Calculated properties

When the O_{F}–F_{i} complex in α-CaF2 (0 charge state, C_3v configuration) is calculated with PBEsol at r2SCAN's lattice (remark: the ground state's spin is unsure; the defect has a further local mode, which wasn't calculated), the O-F bond distance at the defect site is 1.472 angstrom.